* Fe₂Ti₂O₇ (Cm): r²SCAN+U highest magnetic moment on any atom 3.70 Bohr magnetons, μ_0M 0.00 T, E(lowest non-FM order) − E(FM) -222 meV per magnetic atom
* Cr₄Sb₂P₃ (Pm): r²SCAN+rVV10 highest magnetic moment on any atom 3.17 Bohr magnetons, μ_0M 0.17 T, Fermi-level spin polarization magnitude 8 %, E(lowest non-FM order) − E(FM) -64 meV per magnetic atom
* NaAgFe₂S₄ (Pc): r2SCAN highest magnetic moment on any atom 3.68 Bohr magnetons, μ_0M 0.63 T
* MgCrAs (P4/nmm): r2SCAN highest magnetic moment on any atom 3.38 Bohr magnetons, μ_0M 0.00 T, Fermi-level spin polarization magnitude 0.00 %, E(lowest non-FM order) − E(FM) -438 meV per magnetic atom
* MgMn₄Te₅ (I4/mmm): r²SCAN+rVV10 highest magnetic moment on any atom 4.11 Bohr magnetons, μ_0M 0.00 T, E(lowest non-FM order) − E(FM) -411 meV per magnetic atom
* Sr₇Cu₄Tc₆O₂₁ (Fmmm): r²SCAN+U highest magnetic moment on any atom 1.44 Bohr magnetons, μ_0M 0.00 T, Fermi-level spin polarization magnitude 0.00 %, E(lowest non-FM order) − E(FM) -367.5 meV per magnetic atom
* Mn₂CuBe₇Al₂ (R3̄m): PBEsol highest magnetic moment on any atom 0.74 Bohr magnetons, μ_0M 0.14 T, Fermi-level spin polarization magnitude 31 %, E(lowest non-FM order) − E(FM) 7 meV per magnetic atom
* SrCu₃O₄ (Pm3̄n): r²SCAN+U highest magnetic moment on any atom 0.58 Bohr magnetons, μ_0M 0.00 T, E(lowest non-FM order) − E(FM) -69.2 meV per magnetic atom